Simulation summary

At the HSE06+rVV10 on r2SCAN+rVV10 geometries level, lone zirconium adatom on suspended monolayer 1H-MoTe2 with one oxygen dopant replacing an Te atom of the upper face (where it lands from above, in a periodic sheet of 63 atoms) (remark: the spin state depends on the k-mesh) shows a HOMO energy relative to the vacuum level on the atom's side of -4.68 eV and a lowest unoccupied eigenvalue aligned to the electrostatic vacuum potential on the atom's side of -3.83 eV. According to r2SCAN+rVV10, Sc adatom on a free-standing 1H-WSe2 monolayer with two neighbouring V_Se2 column vacancies, top and bottom Se missing in each (where it lands, in a periodic sheet of 77 atoms) has a HOMO energy relative to the vacuum level on the atom's side of -4.57 eV and a lowest unoccupied eigenvalue aligned to the electrostatic vacuum potential on the atom's side of -4.05 eV. According to r2SCAN+rVV10, lone zinc adatom on suspended monolayer 1H-WSe2 with one oxygen dopant replacing an Se atom of the upper face (where it lands from above, in a periodic sheet of 81 atoms) has a HOMO energy relative to the vacuum level on the atom's side of -5.42 eV and a lowest unoccupied eigenvalue aligned to the electrostatic vacuum potential on the atom's side of -3.79 eV. According to r2SCAN+rVV10, lone gallium adatom on suspended monolayer 1H-WS2 with one oxygen dopant replacing an S atom of the upper face (where it lands from above, in a periodic sheet of 81 atoms) (remark: the spin state depends on the k-mesh) has a HOMO energy relative to the vacuum level on the atom's side of -3.89 eV and a lowest unoccupied eigenvalue aligned to the electrostatic vacuum potential on the atom's side of -3.82 eV.